First-principles data

DFT-LDA run on Ge-doped m-Hf0.5Zr0.5O2 (P21/c), 6.25 cat% Ge, in-plane lattice fixed to the polar phase's (111) plane at +1% biaxial strain, most stable orientation of this phase, one Hf15Zr15Ge2O64 special quasirandom structure (remark: not checked against measurements; the monoclinic phase is strongly distorted) finished: shortest axis of the pseudocubic unit cell = 5.025 Å, intermediate axis length of the pseudocubic unit cell = 5.126 Å, length of the longest pseudocubic cell edge = 5.349 Å
r2SCAN meta-GGA run on t-phase (P42/nmc) HfO2 containing 6.25 at.% Y on a cation basis and compensating V_O on 1.56% of the O sites, with Y successively filling adjacent cation planes parallel to (001) of the polar phase, variable-cell relaxation to zero stress, Hf30Y2O63 supercell (remark: not checked against measurements; the tetragonal cell is distorted, and is tetragonal only on average) finished: shortest axis of the pseudocubic unit cell = 5.082 Å, intermediate axis length of the pseudocubic unit cell = 5.098 Å, length of the longest pseudocubic cell edge = 5.181 Å
r2SCAN meta-GGA run on tetragonal (P42/nmc) Hf0.5Zr0.5O2 with S on 6.25% of the anion sites, zero pressure, one Hf16Zr16O60S4 SQS (remark: not checked against measurements; the tetragonal cell is distorted, and is tetragonal only on average) finished: shortest axis of the pseudocubic unit cell = 5.158 Å, intermediate axis length of the pseudocubic unit cell = 5.181 Å, length of the longest pseudocubic cell edge = 5.319 Å
r²SCAN+rVV10 run on monoclinic HfO2 of space group P21/c doped with Gd (3.12% of cation sites) and Sc (3.12% of cation sites), compensated by vacancies on 1.56% of O sites, zero pressure, one Hf30GdScO63 SQS (remark: not checked against measurements) finished: shortest axis of the pseudocubic unit cell = 5.108 Å, intermediate axis length of the pseudocubic unit cell = 5.194 Å, length of the longest pseudocubic cell edge = 5.263 Å
r²SCAN+rVV10 run on antipolar orthorhombic (Pbca) HfO2 with Al on 12.5% of the cation sites and compensating vacancies on 3.12% of the O sites, stress-free, one quasi-random Hf28Al4O62 cell (remark: not checked against measurements) finished: shortest axis of the pseudocubic unit cell = 4.960 Å, intermediate axis length of the pseudocubic unit cell = 5.018 Å, length of the longest pseudocubic cell edge = 5.161 Å
DFT-LDA run on Ca:Hf0.5Zr0.5O2 in the antipolar Pbca phase, 3.12 cation% Ca, with compensating V_O on 1.56% of O sites, in-plane lattice fixed to the polar phase's (111) plane at -2% biaxial strain, most stable orientation of this phase, one Zr16Hf15CaO63 special quasirandom structure (remark: not checked against measurements) finished: shortest axis of the pseudocubic unit cell = 4.945 Å, intermediate axis length of the pseudocubic unit cell = 5.007 Å, length of the longest pseudocubic cell edge = 5.160 Å
r²SCAN+rVV10 run on antipolar orthorhombic (Pbca) HfO2 with Mg on 3.12% of the cation sites and compensating vacancies on 1.56% of the O sites, clamped to the polar phase's (111) plane at +2% biaxial strain, in its own lowest orientation, one quasi-random Hf31MgO63 cell (remark: not checked against measurements) finished: shortest axis of the pseudocubic unit cell = 5.047 Å, intermediate axis length of the pseudocubic unit cell = 5.091 Å, length of the longest pseudocubic cell edge = 5.268 Å
GGA-PBEsol run on La-doped m-Hf0.5Zr0.5O2 (P21/c), 12.5 cat% La, with 3.12% compensating O vacancies, in-plane lattice fixed to the polar phase's (001) plane at -2% biaxial strain, most stable orientation of this phase, one Hf14Zr14La4O62 special quasirandom structure (remark: not checked against measurements) finished: shortest axis of the pseudocubic unit cell = 5.004 Å, intermediate axis length of the pseudocubic unit cell = 5.173 Å, length of the longest pseudocubic cell edge = 5.433 Å
DFT-LDA run on Ga,Nb co-doped antipolar orthorhombic Pbca ZrO2 with 12.5% Ga and 12.5% Nb on the cation sites, zero pressure, one Zr24Ga4Nb4O64 SQS (remark: not checked against measurements) finished: shortest axis of the pseudocubic unit cell = 4.935 Å, intermediate axis length of the pseudocubic unit cell = 4.990 Å, length of the longest pseudocubic cell edge = 5.154 Å
DFT-LDA run on P42/nmc tetragonal ZrO2 containing 6.25% barium and 6.25% tungsten on the metal sites, zero pressure, one Zr28Ba2W2O64 SQS (remark: not checked against measurements; the tetragonal cell is distorted, and is tetragonal only on average) finished: shortest axis of the pseudocubic unit cell = 5.087 Å, intermediate axis length of the pseudocubic unit cell = 5.118 Å, length of the longest pseudocubic cell edge = 5.158 Å
GGA-PBEsol run on tetragonal ZrO2 (P42/nmc) whose cation sites are 6.25% Al and 6.25% Y and whose O sites are 3.12% vacant for charge compensation, zero pressure, one Zr28Al2Y2O62 SQS (remark: not checked against measurements) finished: shortest axis of the pseudocubic unit cell = 5.067 Å, intermediate axis length of the pseudocubic unit cell = 5.090 Å, length of the longest pseudocubic cell edge = 5.121 Å
r²SCAN+rVV10 run on HfO2 in the monoclinic P21/c structure, Y content 6.25% of cation sites, oxygen-vacancy content 1.56% compensating and 1.56% uncompensated, per oxygen site, zero pressure, one Hf30Y2O62 SQS (remark: not checked against measurements) finished: shortest axis of the pseudocubic unit cell = 5.107 Å, intermediate axis length of the pseudocubic unit cell = 5.196 Å, length of the longest pseudocubic cell edge = 5.270 Å
HSE06 hybrid DFT run on HfO2 (tetragonal, P42/nmc) with [Al] = 6.25% of cation sites, compensating [V_O] = 1.56% of O sites and the dopants filling consecutive cation planes normal to the FE-phase b axis one by one, variable-cell relaxation to zero stress, Hf30Al2O63 supercell (remark: not checked against measurements; the tetragonal cell is distorted, and is tetragonal only on average) finished: shortest axis of the pseudocubic unit cell = 5.049 Å, intermediate axis length of the pseudocubic unit cell = 5.070 Å, length of the longest pseudocubic cell edge = 5.177 Å
r2SCAN meta-GGA run on monoclinic (P21/c) ZrO2 with Al on 3.12% of the cation sites and F on 1.56% of the anion sites, stress-free, one quasi-random Zr31AlO63F cell (remark: not checked against measurements) finished: shortest axis of the pseudocubic unit cell = 5.149 Å, intermediate axis length of the pseudocubic unit cell = 5.199 Å, length of the longest pseudocubic cell edge = 5.345 Å
GGA-PBEsol run on tetragonal P42/nmc ZrO2 with Ga substituting 6.25% of the cation sites and charge-compensating vacancies on 1.56% of the O sites, in-plane lattice fixed to the polar phase's (111) plane at -1% biaxial strain, most stable orientation of this phase, one Zr30Ga2O63 special quasirandom structure (remark: not checked against measurements) finished: shortest axis of the pseudocubic unit cell = 5.050 Å, intermediate axis length of the pseudocubic unit cell = 5.058 Å, length of the longest pseudocubic cell edge = 5.182 Å
GGA-PBEsol run on monoclinic (P21/c) ZrO2 with Y on 6.25% of the cation sites and compensating vacancies on 1.56% of the O sites, clamped to the polar phase's (001) plane at +3% biaxial strain, in its own lowest orientation, one quasi-random Zr30Y2O63 cell (remark: not checked against measurements) finished: shortest axis of the pseudocubic unit cell = 5.133 Å, intermediate axis length of the pseudocubic unit cell = 5.218 Å, length of the longest pseudocubic cell edge = 5.423 Å
r²SCAN+rVV10 run on Y,Ta co-doped antipolar orthorhombic Pbca Hf0.5Zr0.5O2 with 12.5% Y and 12.5% Ta on the cation sites, zero pressure, one Hf12Zr12Y4Ta4O64 SQS (remark: not checked against measurements) finished: shortest axis of the pseudocubic unit cell = 5.030 Å, intermediate axis length of the pseudocubic unit cell = 5.086 Å, length of the longest pseudocubic cell edge = 5.245 Å
r2SCAN meta-GGA run on tetragonal P42/nmc HfO2 with Nd substituting 18.8% of the cation sites and charge-compensating vacancies on 4.69% of the O sites, zero pressure, one Hf26Nd6O61 SQS (remark: not checked against measurements; the tetragonal cell is distorted, and is tetragonal only on average; nearer to cubic than to tetragonal) finished: shortest axis of the pseudocubic unit cell = 5.162 Å, intermediate axis length of the pseudocubic unit cell = 5.173 Å, length of the longest pseudocubic cell edge = 5.197 Å
GGA-PBEsol run on P42/nmc tetragonal Hf0.5Zr0.5O2 containing 3.12% magnesium and 3.12% tungsten on the metal sites, zero pressure, one Hf15Zr15MgWO64 SQS (remark: not checked against measurements; the atoms moved further after the cell was relaxed, which leaves some stress) finished: shortest axis of the pseudocubic unit cell = 5.054 Å, intermediate axis length of the pseudocubic unit cell = 5.057 Å, length of the longest pseudocubic cell edge = 5.184 Å
r2SCAN meta-GGA run on Dy:HfO2 in the antipolar Pbca phase, 6.25 cation% Dy, with compensating V_O on 1.56% of O sites, zero pressure, one Hf30Dy2O63 SQS (remark: not checked against measurements) finished: shortest axis of the pseudocubic unit cell = 5.040 Å, intermediate axis length of the pseudocubic unit cell = 5.086 Å, length of the longest pseudocubic cell edge = 5.246 Å
GGA-PBEsol run on Ba-doped m-ZrO2 (P21/c), 3.12 cat% Ba, with 1.56% compensating O vacancies, in-plane lattice fixed to the polar phase's (001) plane at -3% biaxial strain, most stable orientation of this phase, one Zr31BaO63 special quasirandom structure (remark: not checked against measurements) finished: shortest axis of the pseudocubic unit cell = 4.901 Å, intermediate axis length of the pseudocubic unit cell = 5.118 Å, length of the longest pseudocubic cell edge = 5.419 Å
r2SCAN meta-GGA run on Be-doped m-HfO2 (P21/c), 3.12 cat% Be, with 1.56% compensating O vacancies, in-plane lattice fixed to the polar phase's (111) plane at 0% biaxial strain, most stable orientation of this phase, one Hf31BeO63 special quasirandom structure (remark: not checked against measurements; the monoclinic phase is strongly distorted) finished: shortest axis of the pseudocubic unit cell = 5.064 Å, intermediate axis length of the pseudocubic unit cell = 5.163 Å, length of the longest pseudocubic cell edge = 5.398 Å
r2SCAN meta-GGA run on antipolar orthorhombic (Pbca) Hf0.5Zr0.5O2 with Ce on 6.25% of the cation sites, clamped to the polar phase's (111) plane at -2% biaxial strain, in its own lowest orientation, one quasi-random Hf15Zr15Ce2O64 cell (remark: not checked against measurements) finished: shortest axis of the pseudocubic unit cell = 5.028 Å, intermediate axis length of the pseudocubic unit cell = 5.069 Å, length of the longest pseudocubic cell edge = 5.230 Å
r2SCAN meta-GGA run on tetragonal P42/nmc HfO2 with Zn substituting 9.38% of the cation sites and charge-compensating vacancies on 4.69% of the O sites, zero pressure, one Hf29Zn3O61 SQS (remark: not checked against measurements; the tetragonal cell is distorted, and is tetragonal only on average) finished: shortest axis of the pseudocubic unit cell = 5.077 Å, intermediate axis length of the pseudocubic unit cell = 5.086 Å, length of the longest pseudocubic cell edge = 5.111 Å
DFT-LDA run on Al,Nb co-doped antipolar orthorhombic Pbca Hf0.5Zr0.5O2 with 12.5% Al and 12.5% Nb on the cation sites, zero pressure, one Hf12Zr12Al4Nb4O64 SQS (remark: not checked against measurements) finished: shortest axis of the pseudocubic unit cell = 4.901 Å, intermediate axis length of the pseudocubic unit cell = 4.969 Å, length of the longest pseudocubic cell edge = 5.133 Å
r²SCAN+rVV10 run on tetragonal HfO2 (P42/nmc) whose cation sites are 6.25% Y and 3.12% Si and whose O sites are 1.56% vacant for charge compensation, zero pressure, one Hf29Y2SiO63 SQS (remark: not checked against measurements) finished: shortest axis of the pseudocubic unit cell = 5.066 Å, intermediate axis length of the pseudocubic unit cell = 5.067 Å, length of the longest pseudocubic cell edge = 5.140 Å
HSE06 hybrid DFT run on tetragonal (P42/nmc) Hf0.5Zr0.5O2 with Ca on 6.25% of the cation sites and W on 6.25% of the cation sites, stress-free, one quasi-random Hf14Zr14Ca2W2O64 cell (remark: not checked against measurements; the tetragonal cell is distorted, and is tetragonal only on average) finished: shortest axis of the pseudocubic unit cell = 5.086 Å, intermediate axis length of the pseudocubic unit cell = 5.090 Å, length of the longest pseudocubic cell edge = 5.269 Å
r2SCAN meta-GGA run on antipolar orthorhombic (Pbca) Hf0.5Zr0.5O2 with Mg on 9.38% of the cation sites and compensating vacancies on 4.69% of the O sites, stress-free, one quasi-random Zr15Hf14Mg3O61 cell (remark: not checked against measurements) finished: shortest axis of the pseudocubic unit cell = 5.040 Å, intermediate axis length of the pseudocubic unit cell = 5.094 Å, length of the longest pseudocubic cell edge = 5.192 Å
DFT-LDA run on Sr-doped m-HfO2 (P21/c), 3.12 cat% Sr, with 1.56% compensating O vacancies, zero pressure, one Hf31SrO63 SQS (remark: not checked against measurements) finished: shortest axis of the pseudocubic unit cell = 5.059 Å, intermediate axis length of the pseudocubic unit cell = 5.155 Å, length of the longest pseudocubic cell edge = 5.227 Å
r²SCAN+rVV10 run on Sc-doped m-Hf0.5Zr0.5O2 (P21/c), 6.25 cat% Sc, with 1.56% compensating O vacancies, in-plane lattice fixed to the polar phase's (001) plane at -2% biaxial strain, most stable orientation of this phase, one Hf15Zr15Sc2O63 special quasirandom structure (remark: not checked against measurements) finished: shortest axis of the pseudocubic unit cell = 4.939 Å, intermediate axis length of the pseudocubic unit cell = 5.136 Å, length of the longest pseudocubic cell edge = 5.355 Å
r²SCAN+rVV10 run on gadolinium-doped Hf0.5Zr0.5O2 in the polar Pca2_1 phase, Gd on 6.25% of cation sites with compensating V_O on 1.56% of O sites, in-plane lattice fixed to the polar phase's (111) plane at +3% biaxial strain, most stable orientation of this phase, one Hf15Zr15Gd2O63 special quasirandom structure (remark: not checked against measurements) finished: shortest axis of the pseudocubic unit cell = 5.128 Å, intermediate axis length of the pseudocubic unit cell = 5.140 Å, length of the longest pseudocubic cell edge = 5.330 Å
HSE06 hybrid DFT run on Al-doped m-HfO2 (P21/c, 12.5% cation substitution, 3.12% of O sites vacant for charge compensation, dopants filling successive cation planes normal to the polar-phase c axis), variable-cell relaxation to zero stress, Hf28Al4O62 supercell (remark: not checked against measurements) finished: shortest axis of the pseudocubic unit cell = 5.080 Å, intermediate axis length of the pseudocubic unit cell = 5.125 Å, length of the longest pseudocubic cell edge = 5.311 Å